DFT results

crystal & symmetry & system & theory & remark & result \\
\hline
Ir (iridium) & Fm$\bar{3}$m, cubic & brittle cleavage along a (111) sheet of Rh solutes occupying Ir lattice sites, 3.91 Rh atoms/nm² (1 per 4 primitive surface cells), charge-neutral supercell, cleaved between atomic layers 2.22 Å apart, Rh on the relaxed cleavage surface & r²SCAN & - & work function Φ (of the face with Rh) 5.44 eV \\
Ti-alloyed Al(111), with a top-layer Ti fraction of 0.25 & - & - & RPBE & the added element's arrangement is assumed & work function Φ 3.98 eV \\
CoSi$_{2}$ (cobalt disilicide) & Fm$\bar{3}$m, cubic & (210) facet, fluorite-structured 15.4 Å slab, 1×1 lateral cell, relaxed, interplanar gap at the cut 0.59 Å, Co on one face and Si on the opposite face & r²SCAN & r2SCAN probably overstates the clean faces' magnetism & work function Φ (on the side cut with Co outermost) 4.74 eV; work function Φ (on the side cut with Si outermost) 4.96 eV \\
pseudomorphic Cu monolayer on Pt(111) & - & - & RPBE & the added element's arrangement is assumed & work function Φ 4.43 eV \\